Simulation summary

RPA, on RPBE's structures run on orthorhombic molybdenum nickel boride(112) surface, sites: 1 finished: adsorption energy of H in the RPA = -0.79 eV
RPA, on RPBE's structures run on orthorhombic Al6Ru5Ni(001) surface (space group Immm, No. 71) finished: adsorption energy of H in the RPA = -0.67 eV
RPA, on RPBE's structures run on Zr3SiC (space group Cmcm), (001) surface, sites: 1 finished: adsorption energy of H in the RPA = -1.32 eV
RPA, on RPBE's structures run on ZrVGe (space group I4/mmm), (001) surface, sites: 1 finished: adsorption energy of H in the RPA = -0.39 eV
RPA, on RPBE's structures run on orthorhombic trinickel boride(011) surface (space group Pnma, No. 62), sites: 1 finished: adsorption energy of H in the RPA = -0.58 eV, adsorption energy of S in the RPA = -1.72 eV, adsorption energy of H less that of S in the RPA = 1.14 eV
RPA, on RPBE's structures run on CuAlTe2 (space group I-42d), (110) surface, sites: 1 finished: adsorption energy of H in the RPA = 0.51 eV
RPA, on RPBE's structures run on tetragonal Ni2YP2(116) surface (space group I4/mmm, No. 139), sites: 1 finished: adsorption energy of H in the RPA = -0.25 eV
RPA, on RPBE's structures run on monoclinic Co3MnB4(111) surface (space group Pm, No. 6), sites: 1 finished: adsorption energy of H in the RPA = -0.59 eV
the study of adsorption in the RPA (on RPBE's orbitals and r2SCAN+rVV10's structures) run on orthorhombic ZrAsS(011) surface (space group Immm, No. 71), sites: 1 finished: adsorption energy of H in the RPA = 0.49 eV
the study of adsorption in the RPA (on RPBE's orbitals and r2SCAN's structures) run on MgZn3O4 (space group Cm), (010) surface, sites: 1 finished: adsorption energy of H in the RPA = 0.86 eV
the study of adsorption in the RPA (on RPBE's orbitals and r2SCAN's structures) run on CdInSbTe (space group R3m), (11-20) surface, sites: 1 finished: adsorption energy of H in the RPA = 0.86 eV
RPA, on RPBE's structures run on rock-salt TiN (space group Fm-3m), (100) surface, sites: 1 finished: adsorption energy of H in the RPA = 0.29 eV
RPA, on RPBE's structures run on tetragonal iron monoaluminide(101) surface (space group P4/mmm, No. 123), sites: 1 finished: adsorption energy of H in the RPA = -0.33 eV
the study of adsorption in the RPA (on RPBE's orbitals and r2SCAN's structures) run on chalcopyrite cadmium silicon diarsenide(110) surface (space group I-42d, No. 122), sites: 1 finished: adsorption energy of H in the RPA = 0.08 eV
RPA, on RPBE's structures run on monoclinic IrTh3Te2(001) surface (space group C2/m, No. 12), sites: 1 finished: adsorption energy of H in the RPA = -0.80 eV
RPA, on RPBE's structures run on Cu3SbS4 (space group P-43m), (111) surface, sites: 1 finished: adsorption energy of H in the RPA = -0.79 eV